Simulation summary

Compound, Space group, Functional, Mean Bader charge on calcium atoms [e], Mean Bader charge on platinum atoms [e], Mean Bader charge on aluminum atoms [e]
CaPt3Al5, Cmcm, DFT-r2SCAN, 1.51, -3.66, 1.89